DFT results

| Crystal | Symmetry | Method | MLIP atomic volume at 300 K with phonon contributions [Å³ per atom] |
|---|---|---|---|
| CuZn2Ga | Pnma | a learned potential, at 300 K with vibrations, on a structure that the potential relaxed and DFT didn't | 14.39 |
| Co3RuAs12 | R-3 | a learned potential, at 300 K with vibrations, on a structure that the potential relaxed and DFT didn't | 17.70 |
| NiIn | Pm-3m | a learned potential, at 300 K with vibrations, on a structure that the potential relaxed and DFT didn't | 15.21 |
| MgTcP | P4/nmm | a learned potential, at 300 K with vibrations, on a structure that the potential relaxed and DFT didn't | 16.17 |
| Nb5Ga3B | P6_3/mcm | a learned potential, at 300 K with vibrations, on a structure that the potential relaxed and DFT didn't | 15.52 |
| Cu2HgCdIn2 | Pmma | a learned potential, at 300 K with vibrations, on a structure that the potential relaxed and DFT didn't | 20.36 |
| Li2NiMnO4 | P2/m | a learned potential, at 300 K with vibrations, on a structure that the potential relaxed and DFT didn't | 8.64 |
| Pt2AlSbO8 | Imm2 | a learned potential, at 300 K with vibrations, on a structure that the potential relaxed and DFT didn't | 10.43 |
| Zr3Nb2Ga3B | P6_3/mcm | a learned potential, at 300 K with vibrations, on a structure that the potential relaxed and DFT didn't | 17.10 |
| La2Ru3Si5 | Ibam | a learned potential, at 300 K with vibrations, on a structure that the potential relaxed and DFT didn't | 17.30 |
| Li2YIn | Fm-3m | a learned potential, at 300 K with vibrations, on a structure that the potential relaxed and DFT didn't | 20.01 |
| K6NaAuSe3 | P6_3mc | a learned potential, at 300 K with vibrations, on a structure that the potential relaxed and DFT didn't | 32.65 |